{"compound": "Zn2Pt5Ba5", "space_group": "No. 12", "method": "r2SCAN", "electrons per atom (filled shells, Ba 5p)": 6.0, "band centre from the Fermi level (filled shells, Ba 5p) [eV]": -13.71, "electrons per atom (filled shells, Pt 5d)": 9.5, "band centre from the Fermi level (filled shells, Pt 5d) [eV]": -2.65, "electrons per atom (filled shells, Zn 3d)": 10, "band centre from the Fermi level (filled shells, Zn 3d) [eV]": -7.41}
{"compound": "IrAgLa2O6", "space_group": "No. 148", "method": "r2SCAN", "electrons per atom (filled shells, Ir 5d)": 6.4, "band centre from the valence band top (filled shells, Ir 5d) [eV]": -4.36, "electrons per atom (filled shells, O 2p)": 4.8, "band centre from the valence band top (filled shells, O 2p) [eV]": -3.60}